Computed values

1. the gas-phase reaction Co(MeCp)(chd) + NH3 → Co(NH2)(chd) + MeCpH, chd: 1,3-cyclohexadiene: transition-state theory on ωB97M(2)//PBE0-D3(BJ) (remark: not checked against measurements; the saddle lies below the separated products; far from the other functionals; a ground state's spin is unsure; the products need a change of spin; the barrier from the reactants' complex may be much higher) log10 of the pseudo-first-order rate coefficient (s⁻¹) at 200 °C under 100 Pa of the co-reactant -30.4, log10 of the pseudo-first-order rate coefficient (s⁻¹) at 300 °C under 100 Pa of the co-reactant -23.4, log10 of the pseudo-first-order rate coefficient (s⁻¹) at 400 °C under 100 Pa of the co-reactant -19.4
2. gas-phase reaction PMe3 + HF → PMe2F + CH4: transition-state theory on r2SCAN-D4//PBE0-D3(BJ) (remark: not checked against measurements; the barrier from the reactants' complex may be much higher) log10 of the pseudo-first-order rate coefficient (s⁻¹) at 200 °C under 100 Pa of the co-reactant -21.4, log10 of the pseudo-first-order rate coefficient (s⁻¹) at 300 °C under 100 Pa of the co-reactant -17.0, log10 of the pseudo-first-order rate coefficient (s⁻¹) at 400 °C under 100 Pa of the co-reactant -14.0
3. gas-phase reaction Sn(iPr)(NMe2)3 + HF → SnF(NMe2)3 + C3H8: transition-state theory on r2SCAN-D4//PBE0-D3(BJ) (remark: not checked against measurements; the barrier from the reactants' complex may be much higher) log10 of the pseudo-first-order rate coefficient (s⁻¹) at 200 °C under 100 Pa of the co-reactant -4.6, log10 of the pseudo-first-order rate coefficient (s⁻¹) at 300 °C under 100 Pa of the co-reactant -3.3, log10 of the pseudo-first-order rate coefficient (s⁻¹) at 400 °C under 100 Pa of the co-reactant -2.4
4. the gas-phase reaction Mg(OEt)2 + NH3 → Mg(NH2)(OEt) + EtOH: transition-state theory on CCSD(T)//PBE0-D3(BJ) (remark: not checked against measurements; the saddle lies below the separated products; the reactants first form a complex; the barrier from the reactants' complex may be much higher) log10 of the pseudo-first-order rate coefficient (s⁻¹) at 200 °C under 100 Pa of the co-reactant 1.8, log10 of the pseudo-first-order rate coefficient (s⁻¹) at 300 °C under 100 Pa of the co-reactant 3.0, log10 of the pseudo-first-order rate coefficient (s⁻¹) at 400 °C under 100 Pa of the co-reactant 3.9